crystal; symmetry; case; functional; remark; result
alpha-Al2O3; -; pair made of substitutional Zn on the Al site and substitutional Zr on the Al site, charge 0, atom: Zr with 6 O at 2.03 to 2.07 Å, part of the defect; HSE06 ΔSCF on r2SCAN geometries; such values missed their lab check, which had only other elements; Zr 3d binding energy minus that of zirconium substituting for aluminum in charge state +1 -0.72 eV
HfZrO4; Pc, monoclinic; pair made of substitutional C on the O site and substitutional Sr on the Hf site, polar orthorhombic phase, Hf and Zr in alternate (001) planes, charge 0, on the O site with 2 Zr at 2.04 to 2.16 Å and 1 Hf at 2.13 Å, atom: Zr with 6 O at 2.03 to 2.29 Å and 1 C at 2.12 Å, 2.1 Å from the defect; r2SCAN ΔSCF; such values missed their lab check, which had only other elements; "EB(Zr 3d) − EB(Zr 3d, perfect crystal) -1.16 eV; initial-state contribution to the Zr 3d core-level shift relative to the perfect crystal -0.95 eV; final-state relaxation contribution to the Zr 3d BE shift from the perfect-lattice value -0.21 eV"